Simulation summary

HfCoAuZn (I-4m2)
functional: DFT (r2SCAN)
E_f: -0.3 eV/atom

Na2Mg5Al4P8 (P1)
functional: DFT (r2SCAN)
E_f: -0.7 eV/atom

Y4Zr3Ta4C8 (C2/m)
functional: DFT (r2SCAN)
E_f: -0.6 eV/atom

ScV2O4 (P3121)
functional: DFT (r2SCAN)
E_f: -2.9 eV/atom

HoNdSiO4Te (Pbcm, no. 57)
functional: DFT (r2SCAN)
E_f: -3.2 eV/atom

HgCu2SiTe3S (Cm, no. 8)
functional: r²SCAN+rVV10
E_f: -0.2 eV/atom

ScHo3S6 (Ia-3, no. 206)
functional: DFT (r2SCAN)
E_f: -2.3 eV/atom

V3Mg3LiO7 (R3, no. 146)
functional: DFT (r2SCAN)
E_f: -2.7 eV/atom

Ga2CaO4 (Fd-3m, no. 227)
functional: DFT (r2SCAN)
E_f: -2.4 eV/atom

SnLa3CsTe3 (P2_1/m, no. 11)
functional: DFT (r2SCAN)
E_f: -1.6 eV/atom

PdTiSi (Pnma, no. 62)
functional: DFT (r2SCAN)
E_f: -0.9 eV/atom

BeAg2SiSe4 (Pc, no. 7)
functional: r²SCAN+rVV10
E_f: -0.5 eV/atom

Ti2CsAs2O (I4/mcm, no. 140)
functional: DFT (r2SCAN)
E_f: -1.6 eV/atom

MgNi12Si12 (Pmmm), no spin
functional: DFT (r2SCAN)
E_f: -0.4 eV/atom

MgNaSbO4 (Pnma, no. 62)
functional: DFT (r2SCAN)
E_f: -2.1 eV/atom

Al4MnY3O12 (Ibca, no. 73)
functional: r²SCAN+U
E_f: -3.5 eV/atom

Co2MnAs (Fm-3m, no. 225)
functional: DFT (r2SCAN)
E_f: -0.2 eV/atom

TaCuF6 (R-3, no. 148)
functional: DFT (r2SCAN)
E_f: -2.9 eV/atom

RbTeOF5 (P1, no. 1)
functional: DFT (r2SCAN)
E_f: -2.3 eV/atom

MoTiC (P4/nmm, no. 129)
functional: DFT (r2SCAN)
E_f: -0.6 eV/atom

CuAg2PSe4 (P1, no. 1), spin polarisation off
functional: HSE06+D3
E_f: -0.2 eV/atom

In2AgZr5 (I4/mcm, no. 140)
functional: DFT (r2SCAN)
E_f: -0.2 eV/atom

BiSnRh3 (Pnma, no. 62)
functional: DFT (r2SCAN)
E_f: -0.3 eV/atom

Mg15ZnGe16Sb31P (P1)
functional: HSEsol
E_f: -0.1 eV/atom